* In-Ga-Zn oxide (amorphous, 2:1:1 metal atomic ratio), O atom (bonded to 3 In and 1 Ga; 2.62 Å from the defect) at an O vacancy (charge +2; the missing O was bonded to 4 In; nearest metals In at 2.1 Å, In at 2.2 Å, In at 2.6 Å, In at 2.9 Å and In at 3.5 Å): r²SCAN (remark: not checked against measurements; a learned potential made the glass; without the cell's charged background, about 0.2 eV higher per unit of positive charge; with the core hole its sign may differ) O 1s BE shift (initial state only) vs. mean O BE of the defect-free film 0.17 eV, initial-state O 1s core-level binding energy shift relative to the same atom in the defect-free structure 0.09 eV